Compound, Symmetry, Case, Theory, Result
ScTi₂Zn₆, No. 191, -, r2SCAN+rVV10, mean density of states in a window of roughly ±0.2 eV centred on EF 0.739 states/eV per atom
monoclinic indium orthovanadate, No. 12, "Hf incorporated on the vanadium sublattice (site 1 of 2), 1 in 4", r2SCAN+rVV10, ΔE_sub 0.0 eV
(100) AgZn₄ surface, No. 12, 11.8 Å film, r²SCAN, mean nearest-neighbour distance 2.596 Å; geometric slab thickness excluding atomic radii 10.18 Å; minimum interatomic distance 2.519 Å
Mg2Ga3AlO8, C2/m, "neutral O vacancy (next to 1 Al, 2 Ga and 1 Mg), 28-atom cell", r²SCAN, theoretical widest DOS gap near the Fermi level EF 2.309 eV; theoretical electronic gap between occupied and empty levels 2.309 eV